When a vacuum-separated ZrO2 (001) slab containing 6 cation layers and constructed from the monoclinic structure (space group P21/c) (2×1 cell, bare, doped with 2 Gd for Zr and 1 O vacancy per 54 Å² cell, dopants in the outermost cation layer) is calculated with r²SCAN+rVV10 (remark: not checked against measurements), the solution energy relative to bixbyite Gd2O3 and monoclinic ZrO2 is -0.155 eV per Gd and the E_vac offset change vs. undoped film (dopant-side face − far face) is -1.22 eV. We ran r2SCAN on an O atom (bonded to 3 In and 1 Zn; 2.73 Å from the defect) at an O vacancy holding one H (charge +1; as H on metal; the missing O was bonded to 1 In and 2 Ga; nearest metals Ga at 1.7 Å, Ga at 2.2 Å, In at 2.3 Å, In at 3.0 Å and Zn at 3.4 Å) in non-crystalline In–Ga–Zn oxide with [In]:[Ga]:[Zn] = 2:1:1 (remark: such values missed their lab check; a learned potential made the glass) and found that its ¹⁷O QCC (C_Q) is -0.96 MHz and its EFG asymmetry parameter η is 0.82. We ran r²SCAN+rVV10 on the reaction O-H* + Mg(EtCp)2 → O-Mg(EtCp)* + EtCpH (first ligand exchange) on (101) face of α-cristobalite (SiO2) bearing 4.9 single silanols (≡Si–OH) per square nanometre (1.63 nm² cell) and found that its computed E_LUMO − E_HOMO of the thin slab before the step (surface states counted) is 6.71 eV and its computed post-reaction bandgap of the thin slab with surface states included and any volatile product desorbed is 4.56 eV. When a single Mn adatom on Mo(110) under 1.5% of biaxial compression is calculated with transition-state theory on RPBE with r²SCAN+rVV10's prefactor (remark: not checked against measurements), the surface-diffusion hop rate per path, lowest-barrier direction, 25 °C is 1.1e+08 s⁻¹, the surface-diffusion hop rate per path, lowest-barrier direction, 100 °C is 8.1e+08 s⁻¹, the surface-diffusion hop rate per path, lowest-barrier direction, 250 °C is 7.8e+09 s⁻¹ and the surface-diffusion hop rate per path, lowest-barrier direction, 400 °C is 2.7e+10 s⁻¹.